Simulation summary

According to PET-MAD-S 1.6 (machine-learned potential), Cs2Pb2Cl3Br3 (space group P4mm) has a ΔH_f of -1.69 eV/atom.
According to TPSS, Nb₂WIrO₈ (space group Cmm2) (remark: doubtful: it includes the strain energy of another functional's geometry) has a ΔH_f of -1.90 eV/atom.
At the GGA-PBEsol level, GaAs (gallium monoarsenide) (space group P6₃/mmc) shows a ΔH_f of -0.03 eV/atom. Experiment gives GaAs (F-43m) a formation enthalpy of -17.7 kcal/mol (298 K).
According to MACE-MPA-0 (machine-learned potential), Cd₂SeTe (space group R3̄m) has a ΔH_f of -0.38 eV/atom.
According to GGA-PBE, Cr₄CN₃ (space group Cmmm) (remark: doubtful: it includes the strain energy of another functional's geometry) has a ΔH_f of -0.20 eV/atom.
At the WC level, an isolated sheet of NbSnTe₄ (remark: doubtful: it includes the strain energy of another functional's geometry) shows a ΔH_f of -0.19 eV/atom.
At the GGA-PBE level, YInAlN₃ (space group P3̄m1) (ordered P3̄m1 structure with 0% unlike-atom pairs) shows a ΔH_f of -0.68 eV/atom.
According to LDA, TiPtS2Se2 (space group P-3m1) (remark: doubtful: it includes the strain energy of another functional's geometry) has a ΔH_f of -0.87 eV/atom.
At the GGA-PBE level, Y₃NbO₇ (space group Cmcm) shows a ΔH_f of -3.36 eV/atom.
At the PBE+D3(BJ) level, Ga₆InAs₃Sb₄ (space group R3m) shows a ΔH_f of -0.13 eV/atom.
According to GGA-PBEsol, Sr₂SbCl (space group P3m1) has a ΔH_f of -1.53 eV/atom.
According to PET-MAD-S 1.6 (machine-learned potential), BiPd (space group Cmc2₁) has a ΔH_f of -0.26 eV/atom.
According to MACE-MPA-0 (machine-learned potential), MnCuHg₂ (space group P4/mmm) has a ΔH_f of 0.24 eV/atom.
According to SevenNet-0 (machine-learned potential), a sheet of Cu3GeSe4 has a ΔH_f of 0.06 eV/atom.
According to PET-OMAD-S (machine-learned potential), Cd₃SeTe₂ (space group P3m1) has a ΔH_f of -0.43 eV/atom.
At the PBE+U level, Ti4V2Ag3O13 (space group C2/m) shows a ΔH_f of -2.54 eV/atom.
At the PET-OMat-S (machine-learned potential) level, La₂Al₂I (space group P6₃/mmc) shows a ΔH_f of -0.85 eV/atom.
According to GGA-PBE, Li₂FeCoP₂ (space group P4̄m2) has a ΔH_f of -0.71 eV/atom.
According to LAK, corundum-type indium sesquioxide (space group R3̄c) (remark: doubtful: it includes the strain energy of another functional's geometry) has a ΔH_f of -2.00 eV/atom. In the lab, it shows a formation enthalpy of -925.92 kJ/mol (α, 298 K).
At the MACE-MPA-0+D3(BJ) (machine-learned potential) level, MgCdZn3O5 (space group R3m) shows a ΔH_f of -1.71 eV/atom.
At the GGA-PBEsol level, Ga₂Pt (space group P4/mmm) shows a ΔH_f of -0.31 eV/atom.
At the SevenNet-l3i5 (machine-learned potential) level, La₅Si₃ (space group P6₃/mcm) shows a ΔH_f of -0.59 eV/atom.
At the GGA-PBEsol level, La₂ScTaO₇ (space group Cmmm) shows a ΔH_f of -3.25 eV/atom.
At the MACE-MPA-0 (machine-learned potential) level, LiLaSn₂O₆ (space group Pmm2) shows a ΔH_f of -2.25 eV/atom.